Calculations on CuPt₂Si (C2/m) with LDA yield a D(E) averaged from about 0.2 eV below to about 0.2 eV above EF of 0.269 states/eV per atom.